Formula & Space group & Method & Result \\
\hline
Sr2InIrO6 & C2/m & HSE06 & electronic permittivity 5.14; refractive index 2.27; birefringence 0.042; reflectance below the gap 0.150; electronic polarisability 18.2 Å³ per formula unit \\
Cs2MnF4 & I4/mmm & r²SCAN+U & mean on site force constant (Cs) 44 N/m; mean on site force constant (Mn) 152 N/m; mean on site force constant (F) 59 N/m \\